compound, space group, case, method, remark, result
Cu2O3Sn, Imm2, holes, HSE06+SOC, -, thermoelectric power (TEP) at room temperature with doping of 1e+18 per cubic centimetre -13 μV K⁻¹; thermoelectric power (TEP) at room temperature with doping of 1e+19 per cubic centimetre -11 μV K⁻¹; thermoelectric power (TEP) at room temperature with doping of 1e+20 per cubic centimetre 10 μV K⁻¹; thermoelectric power (TEP) at room temperature with doping of 1e+21 per cubic centimetre 63 μV K⁻¹
CsCuZrSe3, Cmcm, holes, r2SCAN+SOC, "The undoped crystal's own electrons and holes change the coefficient by 10 μV/K or more up to 10¹⁹ per cm³ at 600 K and up to 10¹⁹ at 900 K, and the second set's often at heavier doping and lower temperature too. Those values hang on the gap, and on giving electrons and holes the same relaxation time. r2SCAN usually makes a gap too narrow. HSE06 gives these bands a gap of 0.95 eV", thermoelectric power (TEP) at room temperature with doping of 1e+21 per cubic centimetre 27 μV K⁻¹
BaTeF6, Fdd2, holes, HSE06+SOC, "The holes are so heavy that they may hop rather than move in bands, which the calculation assumes", thermoelectric power (TEP) at room temperature with doping of 1e+18 per cubic centimetre 752 μV K⁻¹; thermoelectric power (TEP) at room temperature with doping of 1e+19 per cubic centimetre 554 μV K⁻¹; thermoelectric power (TEP) at room temperature with doping of 1e+20 per cubic centimetre 355 μV K⁻¹; thermoelectric power (TEP) at room temperature with doping of 1e+21 per cubic centimetre 157 μV K⁻¹
Ba3Ca2Si2N6, C2/c, holes, HSE06+SOC, -, thermoelectric power (TEP) at room temperature with doping of 1e+21 per cubic centimetre 68 μV K⁻¹
BaLa2PdO5, P4/mbm, holes, HSE06+SOC, "The holes are so heavy that they may hop rather than move in bands, which the calculation assumes", thermoelectric power (TEP) at room temperature with doping of 1e+18 per cubic centimetre 818 μV K⁻¹; thermoelectric power (TEP) at room temperature with doping of 1e+19 per cubic centimetre 620 μV K⁻¹; thermoelectric power (TEP) at room temperature with doping of 1e+20 per cubic centimetre 422 μV K⁻¹; thermoelectric power (TEP) at room temperature with doping of 1e+21 per cubic centimetre 225 μV K⁻¹
BO3SbSr3, P63/mmc, electrons, HSE06+SOC, -, thermoelectric power (TEP) at room temperature with doping of 1e+18 per cubic centimetre -573 μV K⁻¹; thermoelectric power (TEP) at room temperature with doping of 1e+19 per cubic centimetre -376 μV K⁻¹; thermoelectric power (TEP) at room temperature with doping of 1e+20 per cubic centimetre -190 μV K⁻¹; thermoelectric power (TEP) at room temperature with doping of 1e+21 per cubic centimetre -62 μV K⁻¹
RhScSi2, Pnma, electrons, HSE06+SOC, -, thermoelectric power (TEP) at room temperature with doping of 1e+18 per cubic centimetre 2 μV K⁻¹; thermoelectric power (TEP) at room temperature with doping of 1e+19 per cubic centimetre 2 μV K⁻¹; thermoelectric power (TEP) at room temperature with doping of 1e+20 per cubic centimetre 2 μV K⁻¹; thermoelectric power (TEP) at room temperature with doping of 1e+21 per cubic centimetre 3 μV K⁻¹
S2Ta3, Aem2, electrons, r2SCAN+SOC, "The undoped crystal's own electrons and holes change the coefficient by 10 μV/K or more up to 10²⁰ per cm³ at 300 K, up to 10²⁰ at 600 K and up to 10²¹ at 900 K, and the second set's often at heavier doping and lower temperature too. Those values, of which some even have their sign reversed, hang on the overlap, and on giving electrons and holes the same relaxation time. r2SCAN can close a real gap", thermoelectric power (TEP) at room temperature with doping of 1e+18 per cubic centimetre 5 μV K⁻¹; thermoelectric power (TEP) at room temperature with doping of 1e+19 per cubic centimetre 0 μV K⁻¹
thallium indium sulfide-III, P63/mmc, holes, r2SCAN+SOC, "The undoped crystal's own electrons and holes change the coefficient by 10 μV/K or more up to 10¹⁸ per cm³ at 600 K and up to 10¹⁹ at 900 K, and the second set's often at heavier doping and lower temperature too. Those values hang on the gap, and on giving electrons and holes the same relaxation time. r2SCAN usually makes a gap too narrow. HSE06 gives these bands a gap of 0.82 eV", thermoelectric power (TEP) at room temperature with doping of 1e+21 per cubic centimetre 26 μV K⁻¹
CsVO3, Pbcm, holes, HSE06+SOC, "The holes are so heavy that they may hop rather than move in bands, which the calculation assumes", thermoelectric power (TEP) at room temperature with doping of 1e+18 per cubic centimetre 810 μV K⁻¹; thermoelectric power (TEP) at room temperature with doping of 1e+19 per cubic centimetre 612 μV K⁻¹; thermoelectric power (TEP) at room temperature with doping of 1e+20 per cubic centimetre 414 μV K⁻¹; thermoelectric power (TEP) at room temperature with doping of 1e+21 per cubic centimetre 218 μV K⁻¹
Ag2Ta4O11, R-3c, holes, r2SCAN+SOC, "The holes are so heavy that they may hop rather than move in bands, which the calculation assumes", thermoelectric power (TEP) at room temperature with doping of 1e+21 per cubic centimetre 158 μV K⁻¹
In2O7Zn4, P63/mmc, electrons, r2SCAN+SOC, -, thermoelectric power (TEP) at room temperature with doping of 1e+20 per cubic centimetre -31 μV K⁻¹
HfSiSe, P4/nmm, holes, r2SCAN+SOC, "The undoped crystal's own electrons and holes change the coefficient by 10 μV/K or more up to 10²¹ per cm³ at 300 K, up to 10²¹ at 600 K and up to 10²¹ at 900 K, and the second set's often at heavier doping and lower temperature too. Those values, of which some even have their sign reversed, hang on the overlap, and on giving electrons and holes the same relaxation time. r2SCAN can close a real gap. HSE06 gives these bands no gap", thermoelectric power (TEP) at room temperature with doping of 1e+20 per cubic centimetre -4 μV K⁻¹; thermoelectric power (TEP) at room temperature with doping of 1e+21 per cubic centimetre -4 μV K⁻¹
Zn4B6O12Se, I-43m, holes, HSE06+SOC, -, thermoelectric power (TEP) at room temperature with doping of 1e+18 per cubic centimetre 727 μV K⁻¹; thermoelectric power (TEP) at room temperature with doping of 1e+19 per cubic centimetre 529 μV K⁻¹; thermoelectric power (TEP) at room temperature with doping of 1e+20 per cubic centimetre 335 μV K⁻¹; thermoelectric power (TEP) at room temperature with doping of 1e+21 per cubic centimetre 166 μV K⁻¹
AsHgS3Tl, Cmce, electrons, HSE06+SOC, -, thermoelectric power (TEP) at room temperature with doping of 1e+21 per cubic centimetre -66 μV K⁻¹
Ga2Ir, Cmcm, electrons, r2SCAN+SOC, "The undoped crystal's own electrons and holes change the coefficient by 10 μV/K or more up to 10²¹ per cm³ at 300 K, up to 10²¹ at 600 K and up to 10²¹ at 900 K, and the second set's often at heavier doping and lower temperature too. Those values, of which some even have their sign reversed, hang on the overlap, and on giving electrons and holes the same relaxation time. HSE06 gives these bands no gap", thermoelectric power (TEP) at room temperature with doping of 1e+21 per cubic centimetre 2 μV K⁻¹
Mg2O8Te3, C2/c, holes, r2SCAN+SOC, -, thermoelectric power (TEP) at room temperature with doping of 1e+21 per cubic centimetre 101 μV K⁻¹
Bi3InTe6, R3m, holes, HSE06+SOC, -, thermoelectric power (TEP) at room temperature with doping of 1e+18 per cubic centimetre -3 μV K⁻¹; thermoelectric power (TEP) at room temperature with doping of 1e+21 per cubic centimetre 42 μV K⁻¹
lead zirconate titanate 50/50 (Pb2ZrTiO6), I4mm, electrons, HSE06+SOC, -, thermoelectric power (TEP) at room temperature with doping of 1e+18 per cubic centimetre -362 μV K⁻¹; thermoelectric power (TEP) at room temperature with doping of 1e+19 per cubic centimetre -174 μV K⁻¹; thermoelectric power (TEP) at room temperature with doping of 1e+20 per cubic centimetre -51 μV K⁻¹; thermoelectric power (TEP) at room temperature with doping of 1e+21 per cubic centimetre -45 μV K⁻¹
Ca2O8Pd3, R-3m, holes, HSE06+SOC, "The holes are so heavy that they may hop rather than move in bands, which the calculation assumes", thermoelectric power (TEP) at room temperature with doping of 1e+18 per cubic centimetre 800 μV K⁻¹; thermoelectric power (TEP) at room temperature with doping of 1e+19 per cubic centimetre 602 μV K⁻¹; thermoelectric power (TEP) at room temperature with doping of 1e+20 per cubic centimetre 404 μV K⁻¹; thermoelectric power (TEP) at room temperature with doping of 1e+21 per cubic centimetre 211 μV K⁻¹
Ca2GaGeP, P21/m, electrons, r2SCAN+SOC, "The undoped crystal's own electrons and holes change the coefficient by 10 μV/K or more up to 10¹⁹ per cm³ at 300 K, up to 10²⁰ at 600 K and up to 10²⁰ at 900 K, and the second set's often at heavier doping and lower temperature too. Those values, of which some even have their sign reversed, hang on the gap, and on giving electrons and holes the same relaxation time. r2SCAN usually makes a gap too narrow. HSE06 gives these bands a gap of 0.34 eV", thermoelectric power (TEP) at room temperature with doping of 1e+18 per cubic centimetre 14 μV K⁻¹
lithium rubidium molybdate (RbLiMoO4), Cc, electrons, HSE06+SOC, "The electrons are so heavy that they may hop rather than move in bands, which the calculation assumes", thermoelectric power (TEP) at room temperature with doping of 1e+21 per cubic centimetre -176 μV K⁻¹
In5Sr3, Cmcm, holes, HSE06+SOC, -, thermoelectric power (TEP) at room temperature with doping of 1e+21 per cubic centimetre 3 μV K⁻¹
iridium(IV) selenide (IrSe2), Pnma, electrons, r2SCAN+SOC, "The undoped crystal's own electrons and holes change the coefficient by 10 μV/K or more up to 10²¹ per cm³ at 300 K, up to 10²¹ at 600 K and up to 10²¹ at 900 K, and the second set's often at heavier doping and lower temperature too. Those values, of which some even have their sign reversed, hang on the overlap, and on giving electrons and holes the same relaxation time. r2SCAN can close a real gap", thermoelectric power (TEP) at room temperature with doping of 1e+21 per cubic centimetre -16 μV K⁻¹